Task: estimate the r2SCAN result for CaTiGeO5 in P21/c (no spin).
Answer: ΔH_f -2.9 eV/atom